Calculated properties

Ge1 Mg2 N4 Si1 in Pmn21 | PBEsol+D3(BJ) (remark: doubtful) | directionally averaged hole effective mass (harmonic mean): 1.302 m₀
Br4 Cs2 F2 Ge1 in I4/mmm | r2SCAN (remark: doubtful) | directionally averaged hole effective mass (harmonic mean): 1.155 m₀
As2 S3 Se1 Sr1 in P1 | r2SCAN (remark: doubtful) | directionally averaged hole effective mass (harmonic mean): 1.278 m₀
Ba3SrO8 in Immm | SOGGA | directionally averaged hole effective mass (harmonic mean): 2.776 m₀